Within PBE0-D3(BJ)//ωB97X-D3(BJ), the reaction Ti(OH)(g) + e⁻ → Ti⁺(g) + OH⁻(g) + e⁻ (remark: not checked against measurements; a ground state's spin is unsure) is found to have a thermochemical threshold energy at 0 K of 9.54 eV.
Within PBE0-D3(BJ)//ωB97X-D3(BJ), the gas-phase ion-pair formation e⁻ + TiCp(NH2)2 → TiCp(NH2)⁺ + NH2⁻ + e⁻ (remark: not checked against measurements) is found to have a thermochemical threshold energy at 0 K of 9.21 eV.
Within r2SCAN-D4//ωB97X-D3(BJ), the gas-phase ion-pair formation e⁻ + Cr(acac) → Cr⁺ + acac⁻ + e⁻ (acac: acetylacetonato) (remark: not checked against measurements) is found to have a thermochemical threshold energy at 0 K of 8.01 eV.
the gas-phase dissociative ionization e⁻ + MoCl(CO)3 → Mo(CO)3⁺ + Cl + 2 e⁻ was studied in ωB97M-V//ωB97X-D3(BJ) (remark: not checked against measurements), where its thermochemical threshold energy at 0 K equals 11.49 eV.
Within r2SCAN-D4//ωB97X-D3(BJ), the gas-phase dissociative electron attachment e⁻ + GeMe3(NCO) → GeMe2(NCO)⁻ + CH3 (remark: not checked against measurements) is found to have a thermochemical threshold energy at 0 K of 1.17 eV.
Within CCSD(T)//ωB97X-D3(BJ), the gas-phase dissociative ionization e⁻ + AsH(SiH3) → As(SiH3)⁺ (rearranged) + H + 2 e⁻ (remark: not checked against measurements) is found to have a thermochemical threshold energy at 0 K of 11.26 eV.
dissociative attachment of an electron to an isolated Ga(CF<sub>3</sub>) molecule yielding CF<sub>3</sub>⁻ and atomic Ga was studied in ωB97M-V//ωB97X-D3(BJ) (remark: not checked against measurements), where its thermochemical threshold energy at 0 K equals 1.00 eV.
the gas-phase dissociative ionization e⁻ + GeH2(iPr) → GeH(iPr) + H⁺ + 2 e⁻ was studied in B2GP-PLYP-D3(BJ)//ωB97X-D3(BJ) (remark: not checked against measurements), where its thermochemical threshold energy at 0 K equals 15.94 eV.
Within ωB97M-V//ωB97X-D3(BJ), the gas-phase dissociative electron attachment e⁻ + InCl2I → InCl2 + I⁻ (remark: not checked against measurements) is found to have a thermochemical threshold energy at 0 K of -0.36 eV.
the AsBr₂ + F⁺ + 2e⁻ channel in the electron ionization of gas-phase AsFBr₂ was studied in CCSD(T)//ωB97X-D3(BJ) (remark: not checked against measurements), where its thermochemical threshold energy at 0 K equals 21.77 eV.
the gas-phase dissociative ionization e⁻ + BMeCl → BCl + CH3⁺ + 2 e⁻ was studied in CCSD(T)//ωB97X-D3(BJ) (remark: not checked against measurements), where its thermochemical threshold energy at 0 K equals 12.41 eV.
the gas-phase dissociative electron attachment e⁻ + SiF3(OEt) → SiF2(OEt) + F⁻ was studied in B2GP-PLYP-D3(BJ)//ωB97X-D3(BJ) (remark: not checked against measurements), where its thermochemical threshold energy at 0 K equals 3.62 eV.
Within r2SCAN-D4//ωB97X-D3(BJ), the gas-phase dissociative ionization e⁻ + Ru(allyl)2(CO)2 → Ru(allyl)2(CO) + CO⁺ + 2 e⁻ (remark: not checked against measurements) is found to have a thermochemical threshold energy at 0 K of 15.53 eV.
Within PBE0-D3(BJ)//ωB97X-D3(BJ), the gas-phase dissociative ionization e⁻ + TaF4(OiPr) → TaF3(OiPr) + F⁺ + 2 e⁻ (remark: not checked against measurements) is found to have a thermochemical threshold energy at 0 K of 23.37 eV.
the gas-phase DEA channel Rh(PF<sub>3</sub>)<sub>3</sub> + e⁻ → Rh(PF<sub>3</sub>)<sub>2</sub> + PF<sub>3</sub>⁻ was studied in PBE0-D3(BJ)//ωB97X-D3(BJ) (remark: not checked against measurements), where its thermochemical threshold energy at 0 K equals 1.61 eV.
Within B2GP-PLYP-D3(BJ)//ωB97X-D3(BJ), the gas-phase dissociative electron attachment e⁻ + CH2(SiMe3)2 → (CH3)2SiCH2Si(CH3)3 + CH3⁻ (parent molecule: bis(trimethylsilyl)methane) (remark: not checked against measurements) is found to have a thermochemical threshold energy at 0 K of 3.87 eV.
Within ωB97M-V//ωB97X-D3(BJ), dissociative electron attachment to gas-phase GeHF<sub>2</sub> yielding F⁻ and GeHF (remark: not checked against measurements) is found to have a thermochemical threshold energy at 0 K of 0.43 eV.
Within ωB97M-V//ωB97X-D3(BJ), the gas-phase dissociative ionization e⁻ + SiH2F2 → SiHF2 + H⁺ + 2 e⁻ (remark: not checked against measurements) is found to have a thermochemical threshold energy at 0 K of 17.55 eV.
the gas-phase dissociative electron attachment e⁻ + TaCl5(NCMe) → TaCl4(NCMe) + Cl⁻ (NCMe: acetonitrile) was studied in ωB97M-V//ωB97X-D3(BJ) (remark: not checked against measurements), where its thermochemical threshold energy at 0 K equals -0.10 eV.
Within CCSD(T)//ωB97X-D3(BJ), the gas-phase dissociative electron attachment e⁻ + SiCl3(NHMe) → SiCl2(NHMe) + Cl⁻ (remark: not checked against measurements) is found to have a thermochemical threshold energy at 0 K of 1.25 eV.
Within ωB97M-V//ωB97X-D3(BJ), the gas-phase ion-pair formation e⁻ + GeH(OMe) → Ge(OMe)⁺ + H⁻ + e⁻ (remark: not checked against measurements) is found to have a thermochemical threshold energy at 0 K of 8.55 eV.
the gas-phase ion-pair formation e⁻ + GeH2(py) → GeH(py)⁺ + H⁻ + e⁻ (py: pyridine) was studied in ωB97M-V//ωB97X-D3(BJ) (remark: not checked against measurements), where its thermochemical threshold energy at 0 K equals 7.90 eV.
the gas-phase ion-pair formation e⁻ + InMe2(OMe) → InMe(OMe)⁺ + CH3⁻ + e⁻ was studied in CCSD(T)//ωB97X-D3(BJ) (remark: not checked against measurements), where its thermochemical threshold energy at 0 K equals 9.19 eV.
Within ωB97M-V//ωB97X-D3(BJ), the process HfF(OH)<sub>3</sub>(g) + e⁻ → Hf(OH)<sub>3</sub>(g) + F⁺(g) + 2e⁻ (remark: not checked against measurements) is found to have a thermochemical threshold energy at 0 K of 24.38 eV.
Within ωB97M-V//ωB97X-D3(BJ), the process RuO<sub>2</sub>H<sub>2</sub>(g) + e⁻ → RuO<sub>2</sub>H(g) + H⁺(g) + 2e⁻ (remark: not checked against measurements) is found to have a thermochemical threshold energy at 0 K of 16.41 eV.
Within B2GP-PLYP-D3(BJ)//ωB97X-D3(BJ), the gas-phase dissociative ionization e⁻ + SnMe2F → SnMeF⁺ + CH3 + 2 e⁻ (remark: not checked against measurements) is found to have a thermochemical threshold energy at 0 K of 9.86 eV.
Within PBE0-D3(BJ)//ωB97X-D3(BJ), the gas-phase ion-pair formation e⁻ + TeMeBr → TeMe⁺ + Br⁻ + e⁻ (remark: not checked against measurements) is found to have a thermochemical threshold energy at 0 K of 7.27 eV.
Within CCSD(T)//ωB97X-D3(BJ), the gas-phase ion-pair formation e⁻ + ZnMeF → ZnMe⁺ + F⁻ + e⁻ (remark: not checked against measurements) is found to have a thermochemical threshold energy at 0 K of 9.52 eV.
Within B2GP-PLYP-D3(BJ)//ωB97X-D3(BJ), the gas-phase dissociative electron attachment e⁻ + TaF5(NMe3) → TaF4(NMe3) + F⁻ (remark: not checked against measurements) is found to have a thermochemical threshold energy at 0 K of 2.95 eV.
the EI fragmentation B(NCO)<sub>3</sub> + e⁻ → [NCO]⁺ + B(NCO)<sub>2</sub> + 2e⁻ (gas phase) was studied in r2SCAN-D4//ωB97X-D3(BJ) (remark: not checked against measurements), where its thermochemical threshold energy at 0 K equals 17.11 eV.
the gas-phase dissociative electron attachment e⁻ + CH2NHMe → NHMe + CH2⁻ (parent molecule: methylaminomethyl radical) was studied in r2SCAN-D4//ωB97X-D3(BJ) (remark: not checked against measurements), where its thermochemical threshold energy at 0 K equals 3.46 eV.
Within B2GP-PLYP-D3(BJ)//ωB97X-D3(BJ), e + AlH<sub>2</sub>(OH) → OH + AlH<sub>2</sub>+ + 2e (dissociative ionization, gas phase) (remark: not checked against measurements) is found to have a thermochemical threshold energy at 0 K of 12.58 eV.